Within detailed balance with unit sticking on rev-vdW-DF2, Al(CH3CH(CH2)CH3)Cl2 adsorbed on Al/Rh-terminated RhAl(110) (remark: this method missed its lab check on binding energies) is found to have a log10 of the desorption rate constant in s⁻¹ at 200 °C of -3.2, a log10 of the desorption rate constant in s⁻¹ at 300 °C of 0.5 and a log10 of the desorption rate constant in s⁻¹ at 400 °C of 3.0.

Within HSE06+rVV10 on r²SCAN+rVV10 geometries, one Sr atom on free-standing pristine monolayer 1H-MoS2 (remark: the same calculation in r2SCAN+rVV10 missed its lab check) is found to have an E_b at the lowest-energy site, relative to the free atom (positive = bound) of 1.64 eV and an E_TS − E_free atom for penetration through the sheet of 6.81 eV.

layered hexagonal (held flat) Al0.75Sc0.25N with La on 16.7% of the cation sites (clamped to the wurtzite phase's (0001) plane at -2% biaxial strain, one quasi-random Al28Sc12La8N48 cell) was studied in DFT-LDA (remark: not checked against measurements), where its energy referenced to the wurtzite film equals 366.9 meV per formula unit.

Within PBE0-D3(BJ), the gas-phase reaction ZnMe2(NH3) → ZnMe2 + NH3 (remark: not checked against measurements) is found to have a bond dissociation enthalpy at 298 K of 25.9 kJ mol⁻¹ and a reaction entropy at 298 K and 1 bar of 95 J/(mol K).

Within ωB97X-D3(BJ), the gas-phase reaction CH3C(O)OH + Si(O)(OSiH3)2 → Si(OH)(OSiH3)2(OC(O)(CH3)) (second reactant: a molecular model of a silanone, which is an Si=O; surface modeled: silica) is found to have a length of the reacting H–O bond in the first reactant of 0.97 Å and a MBO of the reacting H–O bond in reactant 1 of 0.95.

Within r²SCAN+rVV10, one H2O molecule in amorphous SiOₓ with x = 1.75 (modelled as Si40O70) (at one cell's bottleneck, in a ring of 7 Si and 6 O atoms, centred 2.37 Å from the nearest atom of the undisturbed glass, closest contact H to O 1.94 Å, at the transition state) (remark: the glass is a bond-switching model) is found to have a rigid-host harmonic frequency ω of guest mode 7 (in descending order of frequency) of 250 cm⁻¹ and a rigid-host harmonic frequency ω of guest mode 8 (in descending order of frequency) of 180 cm⁻¹.

Within r²SCAN+rVV10, a free-standing (101)-cut membrane of rutile-structured GeO2 (P42/mnm) comprising 6 cationic layers (at -2% biaxial strain, bare) (remark: not checked against measurements) is found to have an interlayer spacing between cation layers 1 and 2 (numbered from the surface, averaged over both faces) of 2.393 Å, an interlayer spacing between cation layers 2 and 3 (numbered from the surface, averaged over both faces) of 2.455 Å and an interlayer spacing between cation layers 3 and 4 (numbered from the surface, averaged over both faces) of 2.432 Å.

Within scalar-relativistic r²SCAN, a free pair of neutral phosphorus and rhodium atoms (lowest electronic state found, spin-unrestricted) is found to have a total spin squared ⟨S²⟩ at an interatomic distance of 0.5 Å of 2.01, a total spin squared ⟨S²⟩ at an interatomic distance of 0.6 Å of 0.00, a total spin squared ⟨S²⟩ at an interatomic distance of 0.7 Å of 2.01, a total spin squared ⟨S²⟩ at an interatomic distance of 0.8 Å of 2.02, a total spin squared ⟨S²⟩ at an interatomic distance of 0.9 Å of 2.03 and a total spin squared ⟨S²⟩ at an interatomic distance of 1 Å of 2.02.

Within rev-vdW-DF2, the reaction 3/4 RhSi(s) + SiHCl3(g) → 1/4 Rh3Si4(s) + 3/4 SiCl4(g) + 1/2 H2(g) (remark: not checked against measurements) is found to have a ΔE_rxn (electronic) of -0.01 eV, a thermodynamic driving force as ΔG of reaction at 200 °C, each gas at 1 bar of -0.08 eV, a thermodynamic driving force as ΔG of reaction at 300 °C, each gas at 1 bar of -0.09 eV and a thermodynamic driving force as ΔG of reaction at 400 °C, each gas at 1 bar of -0.10 eV.

a bilayer of WSSe (Se-W-S from the bottom) on WSSe (S-W-Se from the bottom) midway between AbA BcB and AbA CaC stacking (sites lettered from the bottom, anions in capitals, doped by two symmetric gates, carriers at 300 K, atoms held fixed) was studied in rev-vdW-DF2 (remark: not checked against measurements), where its relative electronic free energy at a hole concentration of 3×10¹³ cm⁻² (AbA BcB stacking as reference) equals 14.81 meV per unit cell, its relative electronic free energy at a hole concentration of 1×10¹³ cm⁻² (AbA BcB stacking as reference) equals 14.61 meV per unit cell, its relative electronic free energy at a hole concentration of 0.3×10¹³ cm⁻² (AbA BcB stacking as reference) equals 14.48 meV per unit cell, its electronic free energy relative to AbA BcB stacking with no carriers equals 14.41 meV per unit cell, its F_elec w.r.t. AbA BcB stacking at a 2D electron density of 0.3×10¹³ cm⁻² equals 14.40 meV per unit cell and its F_elec w.r.t. AbA BcB stacking at a 2D electron density of 1×10¹³ cm⁻² equals 14.36 meV per unit cell.

One H2 molecule in a-SiN:H with 20 at.% H (Si44N62H26 model) (at one cell's bottleneck, in a ring of 10 Si and 10 N atoms, centred 1.68 Å from the nearest atom of the undisturbed glass, closest contact H to H 1.94 Å, at the transition state) was studied in r²SCAN+rVV10 (remark: the glass is a bond-switching model), where its largest harmonic wavenumber of the guest species with the host immobilized equals 4420 cm⁻¹, its harmonic vibrational frequency of the guest's 2nd highest mode with the glass atoms frozen equals 770 cm⁻¹, its 3rd largest harmonic wavenumber of the guest species with the host immobilized equals 420 cm⁻¹, its rigid-host harmonic frequency ω of guest mode 4 (in descending order of frequency) equals 400 cm⁻¹ and its rigid-host harmonic frequency ω of guest mode 5 (in descending order of frequency) equals 340 cm⁻¹.

Within r2SCAN meta-GGA, Ta impurity at the Σ5 (310)[001] symmetric tilt grain boundary in face-centered cubic Cu (substituting for Cu 3.3 Å from the boundary plane, one solute atom per 0.81 nm²) (remark: this method missed its lab check) is found to have an energy of the segregated solute minus that of the solute on a substitutional site in bulk Cu of -0.14 eV.